Calculated properties

PBE0-D3(BJ)/SMD//B3LYP-D4 gives the aqueous Si(OH)3-Ge(GeH3)3 + HF2⁻ reaction (Si–Ge cleavage, SiGe cluster model) (3 additional explicit H₂O, etchant at 1 mol L⁻¹, associative reaction path) (remark: this method missed its lab check) a Gibbs free energy change from the separated reactants to the product complex at 25 °C of -68.3 kJ mol⁻¹.
DLPNO-CCSD(T)/CBS//B3LYP-D4 plus ωB97M-V/SMD solvation predicts that acid-assisted Si–H hydrolysis of Si(OH)3-H in water (acid: H3O⁺) (3 additional explicit H₂O, etchant at 1 mol L⁻¹, associative reaction path) (remark: this method missed its lab check; a structure keeps a stray imaginary mode; probably too high, as the hydronium must stay beside the bond) has a Gibbs free energy change from the separated reactants to the product complex at 25 °C of -39.4 kJ mol⁻¹.